First-principles data

Q: What does r²SCAN+rVV10 shifted to the HSE06 gap give for YInI6 (C2)?
A: The refractive index at long wavelengths is 2.20, the electronic permittivity is 4.84, the refractive index at 589 nm is 2.37, the birefringence at long wavelengths is 0.051, the birefringence at 589 nm is 0.095 and the onset of direct absorption at 1 per μm is 2.59 eV.